According to HSE06 on r²SCAN geometries, a Zn atom (bonded to 4 O; 3.50 Å from the defect) at an O vacancy holding one H (charge -1; as H on metal; the missing O was bonded to 1 In and 3 Zn; nearest metals Zn at 1.5 Å, Zn at 2.0 Å, Zn at 2.1 Å, In at 2.1 Å and In at 3.5 Å) in a-InZnO (In:Zn = 1:3) (remark: such values missed their lab check; a learned potential made the glass; it may ionize in a larger cell; metals trap two of the electrons, and in HSE06 such forms are almost never as stable as charge +1) has a ⁶⁷Zn C_Q of 28.0 MHz. At the HSE06 on r²SCAN geometries level, a Zn atom (bonded to 4 O; 3.06 Å from the defect) at an O vacancy holding two H (charge +2; as one H on metal and a hydroxyl; the missing O was bonded to 4 In; nearest metals In at 1.9 Å, In at 2.2 Å, In at 2.3 Å, In at 2.3 Å and Zn at 3.5 Å) in a-InZnO (In:Zn = 1:1) (remark: such values missed their lab check; a learned potential made the glass) shows a ⁶⁷Zn C_Q of -25.6 MHz. At the HSE06 on r²SCAN geometries level, a Zn atom (with a share of the trapped electrons; neighbours O at 2.02, 2.03 and 2.07 Å; nearest metal Ga at 2.63 Å; 1.59 Å from the defect) at an O vacancy holding one H (charge -1; as H on metal; the missing O was bonded to 1 Ga and 2 Zn; nearest metals Zn at 1.3 Å, Zn at 1.6 Å, Ga at 1.7 Å, In at 3.1 Å and Zn at 3.5 Å) in low-density non-crystalline InGaZnO$_4$ (mass density 5.24 g/cm³) (remark: such values missed their lab check; a learned potential made the glass; metals trap two of the electrons, and in HSE06 such forms are almost never as stable as charge +1) shows a ⁶⁷Zn C_Q of -15.9 MHz and an electric field gradient asymmetry parameter of 0.47. At the LAK on r²SCAN geometries level, a Zn atom (bonded to 4 O at 1.94 to 2.06 Å) in amorphous In-Ga-Zn oxide (In:Ga:Zn = 3:1:2) (defect-free, quenched sample 6) (remark: such values missed their lab check; a learned potential made the glass) shows a ⁶⁷Zn C_Q of 13.7 MHz. At the HSE06 on r²SCAN geometries level, a Zn atom (bonded to 4 O; 3.41 Å from the defect) at an O vacancy holding two H (charge 0; as two H on metals; the missing O was bonded to 1 In, 1 Ga and 1 Zn; nearest metals Zn at 1.5 Å, Ga at 2.0 Å, In at 2.2 Å, Ga at 2.8 Å and Zn at 3.7 Å) in amorphous In-Ga-Zn oxide (In:Ga:Zn = 2:1:1) (remark: such values missed their lab check; a learned potential made the glass) shows a ⁶⁷Zn C_Q of -25.3 MHz. At the HSE06 on r²SCAN geometries level, a Zn atom (bonded to 4 O; 3.35 Å from the defect) at interstitial H (charge +1; as a hydroxyl; nearest metals Ga at 2.2 Å, Ga at 2.5 Å, Ga at 2.7 Å, In at 2.8 Å and Ga at 3.3 Å) in In-Ga-Zn oxide (amorphous, 2:2:1 metal atomic ratio) (remark: such values missed their lab check; a learned potential made the glass) shows a ⁶⁷Zn C_Q of -25.9 MHz. According to r²SCAN with semicore states, a Zn atom (bonded to 4 O at 1.90 to 2.02 Å) in amorphous In-Ga-Zn oxide (In:Ga:Zn = 1:1:4) (defect-free, quenched sample 1) (remark: such values missed their lab check; a learned potential made the glass) has a ⁶⁷Zn C_Q of -18.7 MHz. At the DFT-r2SCAN level, a Zn atom (bonded to 4 O; 2.28 Å from the defect) at interstitial H (charge -1; as a hydroxyl; nearest metals Zn at 2.3 Å, Ga at 2.5 Å, Ga at 2.5 Å, Zn at 2.6 Å and Zn at 2.8 Å) in In-Ga-Zn oxide (amorphous, 2:1:2 metal atomic ratio) (remark: such values missed their lab check; a learned potential made the glass; metals trap two of the electrons, and in HSE06 such forms are almost never as stable as charge +1) shows a ⁶⁷Zn C_Q of 20.8 MHz and an electric field gradient asymmetry parameter of 0.37. According to HSE06 on r²SCAN geometries, a Zn atom (neighbours O at 2.01, 2.04, 2.05, 2.19 and 2.33 Å; nearest metal Zn at 2.93 Å; 2.93 Å from the defect) at interstitial H (charge +1; as a hydroxyl; nearest metals Ga at 2.4 Å, Zn at 2.5 Å, Zn at 2.8 Å, Zn at 2.9 Å and Zn at 2.9 Å) in In-Ga-Zn oxide (amorphous, 1:3:2 metal atomic ratio) (remark: such values missed their lab check; a learned potential made the glass) has a ⁶⁷Zn C_Q of 26.5 MHz and an electric field gradient asymmetry parameter of 0.64. According to HSE06 on r²SCAN geometries, a Zn atom (bonded to 4 O; 3.27 Å from the defect) at an O vacancy holding two H (charge +2; as one H on metal and a hydroxyl; the missing O was bonded to 1 In and 2 Ga; nearest metals Ga at 2.0 Å, In at 2.0 Å, Ga at 2.5 Å, Zn at 3.5 Å and Ga at 3.5 Å) in In-Ga-Zn oxide (amorphous, 2:3:1 metal atomic ratio) (remark: such values missed their lab check; a learned potential made the glass) has a ⁶⁷Zn C_Q of 15.1 MHz. At the LAK on r²SCAN geometries level, a Zn atom (bonded to 5 O; 3.86 Å from the defect) at an O vacancy (charge +2; the missing O was bonded to 4 Zn; nearest metals Zn at 2.2 Å, Zn at 2.3 Å, Zn at 2.5 Å, Zn at 2.6 Å and Zn at 2.7 Å) in In-Ga-Zn oxide (amorphous, 1:3:6 metal atomic ratio) (remark: such values missed their lab check; a learned potential made the glass) shows a ⁶⁷Zn C_Q of -20.7 MHz. At the HSE06 on r²SCAN geometries level, a Zn atom (bonded to 4 O; 4.00 Å from the defect) at interstitial H (charge -1; as H on metal; nearest metals In at 1.9 Å, In at 1.9 Å, In at 3.1 Å, Zn at 3.1 Å and Zn at 3.2 Å) in a-InZnO (In:Zn = 1:2) (remark: such values missed their lab check; a learned potential made the glass; usually not the lowest form at this charge) shows a ⁶⁷Zn C_Q of -15.9 MHz.